DFT results

When the recoil ejection of F from the surface of Si(111), with one Cl on each top Si atom, then modified (Cl replaced by F: 5.2 per nm²) (kick along the outward normal to the F atom, which has 1 F-Si bond to the surface and lies 0.45 Å below the highest atom, 1.15 nm² cell at 0 K) is calculated with PBEsol on r2SCAN geometries (remark: the same calculation in r2SCAN missed its lab check on differences between elements' cohesive energies), the single-point removal energy of neutral F with no geometry optimization is 6.10 eV.